DFT results

| Formula | Space group | Case | Functional | Result |
|---|---|---|---|---|
| 2H-NbS2 | P63/mmc | sheet, 4 layers | r2SCAN | electronic DOS in a window of about ±0.2 eV centered on the Fermi energy 0.895 states/eV per atom |
| Pb3ZrSn2O9 | No. 38 | - | HSE06 | calculated band gap Eg 3.83 eV |
| ordered Sc0.5Ga0.5N(001) surface | No. 227 | 10.9 Å thick film | PBE | valence band maximum below the vacuum level 4.26 eV |
| ordered Ga0.25Al0.75As | No. 164 | - | r2SCAN | electronic DOS in a window of about ±0.4 eV centered on the Fermi energy 0.257 states/eV per atom |